Simulation summary

| Compound | Space group | Case | Functional | Remark | Result |
|---|---|---|---|---|---|
| a-SiO2 (4.1 OH/nm²) | - | reaction [C4H9O3P]H* + Mo(NtBu)2(NMe2)2 → [C4H9O3P]Mo(NtBu)2(NMe2)* + HNMe2 (Mo(NtBu)2(NMe2)2 = bis(tert-butylimido)bis(dimethylamido)molybdenum) at a full inhibitor layer of butylphosphonic acid (bound by BuPO3H2 + OH* → PC4H10O3* + H2O; 3.4 per nm²), 1.45 nm² supercell, gas pressure 10 Pa | transition-state theory on rev-vdW-DF2//r2SCAN+rVV10 | not checked against measurements; from a constrained structure, not a true saddle; one patch of a glass that a learned potential made; the slab has a lower form; with estimated vibrations | base-10 logarithm of the per-site net rate in s⁻¹ at 150 °C, assuming no competing reactions -0.7; base-10 logarithm of the per-site net rate in s⁻¹ at 250 °C, assuming no competing reactions -2.0; base-10 logarithm of the per-site net rate in s⁻¹ at 350 °C, assuming no competing reactions -2.9 |
| amorphous InGaZnO4 of low density (5.53 g/cm³) | - | In atom (bonded to 5 O; 3.86 Å from the defect) at interstitial H (charge -1; as H on metal; nearest metals In at 1.8 Å, In at 2.0 Å, In at 3.3 Å, Zn at 3.4 Å and Ga at 3.4 Å) | LAK on r2SCAN geometries | such values missed their lab check, which had only other elements; a learned potential made the glass; usually not the lowest form at this charge | ¹¹⁵In C_Q -127 MHz |
| ruthenium | P63/mmc, hexagonal | O_{i} migration, along [001], the fastest diffusion direction | r2SCAN+rVV10 + harmonic transition-state theory on rescaled r2SCAN geometries and vibrations | the same calculation in r2SCAN missed its lab check on diffusivities; reaching this path from the most stable site may cost more | log10 diffusivity (m²/s, T = 100 °C) -21.9; log10 diffusivity (m²/s, T = 400 °C) -15.0; log10 diffusivity (m²/s, T = 800 °C) -11.8; Arrhenius activation energy Ea of diffusion at 400 °C 1.14 eV; log10 of the diffusion pre-exponential factor D0 (m²/s) at 400 °C -6.5 |
| clean silicon (001) 2×1 surface with SB steps of the rebonded type | - | reaction AsH2C(CH3)3(g) → AsHC(CH3)3* + H* (dissociative adsorption) at two neighbouring rebonded atoms at a step's foot (bare Si and bare Si), 4.73 nm² supercell | HSE06-D3(BJ)//r2SCAN+rVV10 | r2SCAN+rVV10 missed its lab check on barriers; other bonds change too; the steps were kept buckled, though a level form with spins is lower in some methods | Ea from the adsorbed state 0.31 eV |
| polar orthorhombic (Pca21) HfO2 | - | (001)-oriented film at +3% biaxial strain, lowest unconstrained polarization-switching path found for 32 formula units | HSE06 on r2SCAN+rVV10 geometries | not checked against measurements; the path passes a structure below both polar states; its saddle is one of uniform reversal | ΔEsw (switching barrier) 0.4 meV per formula unit |
| reaction Al(CH3CH(CH2)CH3)2(N(CH3)2)* → Al(CH3CH(CH2)CH3)(N(CH3)2)* + CH3CH(CH2)CH3* on Al-terminated γ-TiAl(110) | - | - | r2SCAN+rVV10//rev-vdW-DF2 | the same calculation in rev-vdW-DF2 missed its lab check; the slab's lower magnetic state isn't used | ETS − EIS, with the adsorbed reactant as initial state 0.02 eV; transition-state energy relative to the gas-phase reactant -1.97 eV |
| gas-phase ion-pair formation e⁻ + TiCl3(NEtMe) → TiCl3⁻ + NEtMe⁺ (rearranged) + e⁻ | - | - | ωB97M-V//ωB97X-D3(BJ) | not checked against measurements; far from the other functionals | thermochemical threshold Eth(0 K) 5.91 eV |
| Si-Si bond cleavage in Si(OH)3-SiH3 (a cluster model of silicon) by HF in aqueous solution | - | 2 extra explicit H2O, [etchant] = 1 M, associative pathway | ωB97M-V/SMD//B3LYP-D4 | this method missed its lab check | gas-phase electronic energy component of the Gibbs free energy of activation at 25 °C 55.8 kJ mol⁻¹; solvation part of ΔG_act (continuum model, T = 25 °C) -27.4 kJ mol⁻¹; ΔZPVE term in ΔG‡ (25 °C) 5.7 kJ mol⁻¹; ΔH_therm contribution to ΔG‡(25 °C) -1.8 kJ mol⁻¹; entropic contribution (−TΔS‡) to the Gibbs free energy of activation at 25 °C 50.7 kJ mol⁻¹ |